Simulation summary

- Sn [P43212]: the learned potential PET-MAD, at its own relaxed structure and not DFT's volume, as a learned potential alone relaxes it 31.03 Å³ per atom, formation energy, as a learned potential alone relaxes it 0.107 eV per atom, energy above rivals, as a learned potential alone relaxes it 107 meV per atom
- LuB2C4 [Pmma]: a learned potential, which relaxed it where DFT didn't volume, as a learned potential alone relaxes it 9.59 Å³ per atom, formation energy, as a learned potential alone relaxes it -0.279 eV per atom, energy above rivals, as a learned potential alone relaxes it 99 meV per atom
- MnNCl [Pmmn]: the learned potential PET-OMATPES, at its own relaxed structure and not DFT's volume, as a learned potential alone relaxes it 15.73 Å³ per atom, formation energy, as a learned potential alone relaxes it -0.768 eV per atom, energy above rivals, as a learned potential alone relaxes it 264 meV per atom
- Cs3Pd7P5 [Cm]: the learned potential PET-MAD, at its own relaxed structure and not DFT's volume, as a learned potential alone relaxes it 25.59 Å³ per atom, formation energy, as a learned potential alone relaxes it -0.536 eV per atom, energy above rivals, as a learned potential alone relaxes it 59 meV per atom